Simulation summary

| Crystal | Symmetry | Functional | Excess of the smallest direct bandgap over the fundamental bandgap at the DD-r2SCANH level [eV] |
|---|---|---|---|
| ε-vanadium oxyphosphate | Cc | DD-r²SCANH | 0.05 |
| antimony(III) oxide | Pccn | DD-r²SCANH with spin-orbit coupling | 0.00 |
| lithium hexafluorohafnate | P3̄1m | DD-r²SCANH with spin-orbit coupling | 0.15 |
| La4O4SeS | P-3m1 | DD-r²SCANH with spin-orbit coupling | 0.15 |
| Ba₂BrF₅Sn | P4mm | DD-r²SCANH with spin-orbit coupling | 0.20 |
| barium chlorite | C2/m | DD-r²SCANH with spin-orbit coupling | 0.03 |
| BaTeO3 | Pna21 | DD-r²SCANH with spin-orbit coupling | 0.00 |
| PbGeO3 | R-3 | DD-r²SCANH with spin-orbit coupling | 0.44 |
| thallium(I) arsenate | Imm2 | DD-r²SCANH with spin-orbit coupling | 0.21 |
| scheelite-type rubidium pertechnetate | - | DD-r²SCANH with spin-orbit coupling | 0.00 |
| BaCeCl₆ | R3̄ | DD-r²SCANH with spin-orbit coupling | 0.00 |
| fergusonite LuNbO4 | C2/c | DD-r²SCANH with spin-orbit coupling | 0.10 |
| Ba₂GeO₆Sn | Fm3̄m | DD-r²SCANH with spin-orbit coupling | 0.00 |
| LaRhS₃ | Cmcm | DD-r²SCANH with spin-orbit coupling | 0.00 |
| H₄K₂Pd | I4/mmm | DD-r²SCANH with spin-orbit coupling | 0.00 |
| P₂Se₆Sn | Fdd2 | DD-r²SCANH with spin-orbit coupling | 0.06 |